{"compound": "Ba3SrCd4Sb4Br4", "space_group": "No. 6", "method": "PET-MAD-S 1.6 (machine-learned potential)", "remark": "doubtful", "ΔH_mix relative to SrCdSbBr (R-3m) and BaCdSbBr (R-3m) [meV per atom]": -0.991}